{"formula": "interstitial P in the Pd(111) subsurface", "case": "P coverage of 1.7 atoms/nm², most favorable site 2.15 to 4.3 Å beneath the surface", "xc": "r2SCAN+rVV10 on rescaled rev-vdW-DF2 geometries", "remark": "the same calculation in rev-vdW-DF2 missed its lab check on pure metals", "formation energy of absorbed P from gas-phase PH3 with 3/2 H2(g) as by-product (negative means exothermic) [eV]": -1.35, "ΔE vs. P(ads) [eV]": 0.71}
{"formula": "ferromagnetic Ni(111) with subsurface interstitial B", "case": "B coverage of 2.1 atoms/nm², most favorable site 2.15 to 4.3 Å beneath the surface", "xc": "BEEF-vdW on rescaled rev-vdW-DF2 geometries", "remark": "the same calculation in rev-vdW-DF2 missed its lab check on pure metals", "formation energy of absorbed B from gas-phase BH3 with 3/2 H2(g) as by-product (negative means exothermic) [eV]": -0.61, "ΔE vs. B(ads) [eV]": -0.36}
{"formula": "atomic phosphorus incorporated interstitially just below the Al-terminated (110) facet of Al3Ti", "case": "1.4 P nm⁻², minimum-energy subsurface site no deeper than 2.15 Å", "xc": "r2SCAN+rVV10 on rescaled rev-vdW-DF2 geometries", "remark": "the same calculation in rev-vdW-DF2 missed its lab check on pure metals; a host atom moved far off its site; metastable, as a structure with a displaced host atom lies over 1 eV lower", "formation energy of absorbed P from gas-phase PH3 with 3/2 H2(g) as by-product (negative means exothermic) [eV]": 0.87, "ΔE vs. P(ads) [eV]": 1.79}
{"formula": "subsurface interstitial P under the Cu(100) surface", "case": "1.7 P atoms/nm², most stable site 2.15 to 4.3 Å deep", "xc": "r2SCAN+rVV10 on rescaled rev-vdW-DF2 geometries", "remark": "the same calculation in rev-vdW-DF2 missed its lab check on pure metals", "formation energy of absorbed P from gas-phase PH3 with 3/2 H2(g) as by-product (negative means exothermic) [eV]": 2.21, "ΔE vs. P(ads) [eV]": 3.47}
{"formula": "B in a subsurface interstice of the Mo/Si-terminated tetragonal MoSi2(110) slab", "case": "B coverage of 1.9 atoms/nm², most favorable site 2.15 to 4.3 Å beneath the surface", "xc": "r2SCAN+rVV10 on rescaled rev-vdW-DF2 geometries", "remark": "the same calculation in rev-vdW-DF2 missed its lab check on pure metals", "formation energy of absorbed B from gas-phase BH3 with 3/2 H2(g) as by-product (negative means exothermic) [eV]": 0.57, "ΔE vs. B(ads) [eV]": 0.85}
{"formula": "subsurface interstitial S under the Co/Si-terminated CoSi2(110) surface", "case": "1.2 S atoms/nm², most stable site up to 2.15 Å deep", "xc": "RPBE on rescaled rev-vdW-DF2 geometries", "remark": "the same calculation in rev-vdW-DF2 missed its lab check on pure metals; metastable, as a structure with a displaced host atom lies over 1 eV lower", "E_abs (S reference: H2S(g) − H2(g), exothermic if < 0) [eV]": 3.42, "ΔE vs. S(ads) [eV]": 4.28}
{"formula": "subsurface interstitial N under the Al-terminated γ-TiAl(110) surface", "case": "indices of the four-atom cell, 1.5 N atoms/nm², most stable site up to 2.15 Å deep", "xc": "r2SCAN+rVV10 on rescaled rev-vdW-DF2 geometries", "remark": "the same calculation in rev-vdW-DF2 missed its lab check on pure metals; the slab may have a lower magnetic state", "formation energy of absorbed N from gas-phase NH3 with 3/2 H2(g) as by-product (negative means exothermic) [eV]": -1.46, "ΔE vs. N(ads) [eV]": -0.25}
{"formula": "Ni-terminated δ-Ni2Si(100) slab with B in a subsurface interstitial position", "case": "axis order b < a < c, 1.9 nm⁻² of B, most stable site (depth ≤ 2.15 Å)", "xc": "rev-vdW-DF2", "remark": "this method missed its lab check on pure metals; the clean slab may be magnetic", "formation energy of absorbed B from gas-phase BH3 with 3/2 H2(g) as by-product (negative means exothermic) [eV]": -1.07}